According to r²SCAN+rVV10, monoclinic Ga2O7Ru (C2/m, monoclinic) has a magnetization M of 0.00 μB per atom.

According to r2SCAN, trigonal FeGa3N4 (P3m1, trigonal) has a magnetization M of 0.00 μB per atom.

According to r2SCAN, trigonal AlMn3NbZr (P-3m1, trigonal) has a magnetization M of 0.00 μB per atom.

According to r2SCAN, cubic AlO4V2 has a magnetization M of 0.00 μB per atom.

According to r²SCAN+rVV10, Sc2SnS4 (P2/m) has a magnetization M of 0.00 μB per atom.

At the r²SCAN+rVV10 level, rhombohedral zinc chloride (R-3m, rhombohedral) shows a magnetization M of 0.00 μB per atom.

At the r2SCAN level, tetragonal ordered FeGa0.2Al0.8 (P4/mmm, tetragonal) shows a magnetization M of 0.00 μB per atom.

At the r²SCAN+U level, Mg4VO5 (I4/m) shows a magnetization M of 0.00 μB per atom.

At the r2SCAN level, Ni2AlZr2N5 (P-1) shows a magnetization M of 0.00 μB per atom.

At the r2SCAN level, monoclinic BaBi2S6Sn (P21/m, monoclinic) shows a magnetization M of 0.00 μB per atom.

According to r²SCAN+rVV10, orthorhombic Mn3Se5Si (Pmn21, orthorhombic) has a magnetization M of 0.00 μB per atom.

At the r2SCAN level, V2AgAl (P4/nmm) shows a magnetization M of 0.06 μB per atom.

According to r²SCAN+rVV10, PtWCl6 (P-1) (remark: the magnetic order is undecided) has a magnetization M of 0.08 μB per atom.

At the r²SCAN+rVV10 level, monoclinic Al3S6Y (P21/c, monoclinic) shows a magnetization M of 0.00 μB per atom.

At the r2SCAN level, tetragonal CoLaMnSi2 (P4/nmm, tetragonal) shows a magnetization M of 0.00 μB per atom.

According to r²SCAN+rVV10, orthorhombic Fr3NaPt2Sb4 (Amm2, orthorhombic) has a magnetization M of 0.00 μB per atom.

According to PBEsol, MgVN2 (R-3m) (remark: the magnetic order is undecided) has a magnetization M of 0.09 μB per atom.

According to r²SCAN+rVV10, Ag2TiSnO6 (C2) has a magnetization M of 0.00 μB per atom.

At the r²SCAN+rVV10 level, orthorhombic As2K2Si (Ibam, orthorhombic) shows a magnetization M of 0.00 μB per atom.

At the r2SCAN level, orthorhombic AlAs3Ga2 (Imm2, orthorhombic) shows a magnetization M of 0.00 μB per atom.

At the r2SCAN level, rhombohedral B2Fe2RuY (R-3m, rhombohedral) shows a magnetization M of 0.67 μB per atom.

At the PBEsol level, LaAl4Si3 (Cmcm) shows a magnetization M of 0.00 μB per atom.

According to r2SCAN, orthorhombic Cu2MoO6 (Pbcn, orthorhombic) has a magnetization M of 0.00 μB per atom.

According to r2SCAN, rhombohedral FeHfZn2 (R3m, rhombohedral) (remark: the magnetic order is undecided) has a magnetization M of 0.43 μB per atom.

According to r2SCAN, trigonal Co9Lu5MnSi2Zr (P3m1, trigonal) has a magnetization M of 0.52 μB per atom.

According to r²SCAN+rVV10, Cr2Se2S (C2/c) has a magnetization M of 1.20 μB per atom.

According to r2SCAN, Mn2Co2Al3 (I4/mmm) has a magnetization M of 0.00 μB per atom.

According to r2SCAN, monoclinic Hf4La3N3 (P21/c, monoclinic) has a magnetization M of 0.00 μB per atom.

According to r2SCAN, HfMnSn2 (C2/m) (remark: the magnetic order is undecided) has a magnetization M of 0.07 μB per atom.

At the r2SCAN level, YNiHfN3 (P4/nmm) shows a magnetization M of 0.00 μB per atom.

At the r²SCAN+rVV10 level, triclinic O5SiSn2Zn (P-1, triclinic) shows a magnetization M of 0.00 μB per atom.

At the r²SCAN+rVV10 level, orthorhombic Mg5P2Te2 (Pbam, orthorhombic) shows a magnetization M of 0.00 μB per atom.